* GaAlP2 [P3m1], neutral aluminum-on-phosphorus antisite (Al_P) (site 4 of 6), 36-atom cell, from the pure elements: DFT (PBEsol) formation enthalpy 3.96 eV
* Zr3GeSi2N8 [Pm]: DFT-LDA (remark: doubtful) electron effective mass 0.73 m₀
* TiS [P6_3/mmc]: WC DOS within ~0.4 eV of EF 0.639 states/eV per atom
* wurtzite AlN(11-20) surface, 4.7 Å film: r2SCAN+D4 surface formation energy 2.81 J m⁻²
* AlNi, film, in (110) orientation,, about 10 Å thick: r2SCAN meta-GGA work function φ 4.86 eV
* 3C-SiC(110) surface, 4.6 Å film, hydrogen-capped: HSE06@PBE calculated band gap Eg 3.72 eV; vs experimental value: bulk SiC (3C, F-43m): band gap 2.2 eV (298 K)
* KYF4 [R-3m], (11-20) surface, 6.0 Å film: DFT-LDA electron affinity 2.28 eV
* Pt2AgZn [Pmmm], neutral hydrogen interstitial defect (H_i), under +1% of biaxial strain in the (100) plane ({100} on the underlying tetragonal axes), 32-atom cell, from the pure elements: PET-MAD-S 1.6 (machine-learned potential) formation enthalpy 0.10 eV
* TiBiAlRuO6 [R3]: optB88-vdW (remark: doubtful: it includes the strain energy of another functional's geometry) mixing energy relative to TiBiRu2O6 and TiBiAl2O6 in the R3 structure -46.82 meV atom⁻¹
* MoNbAs2(10-10) surface [P-3m1], 11.5 Å film: DFT (PBEsol) DOS within ~0.2 eV of EF 0.561 states/eV per atom
* Ti4N4Cl3Br [Fmm2]: r2SCAN+D3(BJ)-ATM (remark: doubtful) hole conductivity effective mass (directional harmonic mean) 0.355 m₀
* Li3Mg [Fm-3m]: DFT-LDA volume per atom 18.9 Å³ per atom
* Ba2Si3Ge [Imm2]: DFT (PBEsol) unit-cell edge length a 4.560 Å, lattice constant b 4.715 Å, cell length c 14.20 Å, density ρ 4.693 g cm⁻³, mean nearest-neighbour distance 2.682 Å, shortest interatomic distance 2.335 Å
* WSTe [R3m], nanosheet, 2 layers: r2SCAN+D3(BJ) mean nearest-neighbour distance 2.523 Å, thickness excluding van der Waals radii 10.08 Å, mean interlayer d-spacing 6.713 Å
* ScVSi4(110) surface [F222], 6.2 Å film: DFT (PBE) DOS within ~0.2 eV of EF 0.688 states/eV per atom
* YSi2NbO8 [I-4], fluorine substitutional on oxygen (F_O) (site 1 of 2), 1 in 16: DFT (PBEsol) (remark: doubtful) net spin magnetic moment per cell 1 μ_B
* InGaAl2S6 [Cm]: HSE06@PBE calculated band gap Eg 2.48 eV
* CdCl2-type CoCl2 [R-3m], nanosheet, 2 layers: rVV10 cleavage energy Ecl 0.29 J m⁻²
* SrIr2 [I41/amd], La substituting for Sr, under -1% of biaxial strain in the (001) plane, 25% La: PW91 DOS within ~0.4 eV of EF 0.828 states/eV per atom
* K3ClI2 [C2/m], under +2.4% of biaxial strain in the (11-20) plane (on the ordered crystal's own axes): HSE06@PBE calculated maximum gap around the Fermi energy 4.656 eV, calculated E_LUMO − E_HOMO 4.656 eV
* HfTiC2 [R-3m], (10-10) surface, 3.7 Å film: DFT (PBE) VBM depth below vacuum 3.83 eV
* B2 ScRu(110) surface [Pm-3m], 13.6 Å film: DFT (PBE) DOS within ~0.2 eV of EF 0.889 states/eV per atom
* Al5P2As3 [I-4m2]: DFT (PBEsol) isotropic aggregate VS 3.617 km s⁻¹, θD^el 428.4 K
* PbZnSe2 [R3m], sheet, 4 layers: HSE03 calculated band gap Eg 0.95 eV